We ran DFT-PBEsol on TiTaHfSi₆ (P2) and found that its formation energy per atom is -0.6 eV/atom. We ran DFT-PBEsol on Ir2PtPdSi4 (Pm) and found that its formation energy per atom is -0.7 eV/atom. We ran DFT-PBE on Sr3CdFe2O6 (C2/m) and found that its formation energy per atom is -1.9 eV/atom. When HfSeTe (P3m1) is calculated with r2SCAN+rVV10 (remark: doubtful: it includes the strain energy of another functional's geometry), the formation energy per atom is -1.2 eV/atom.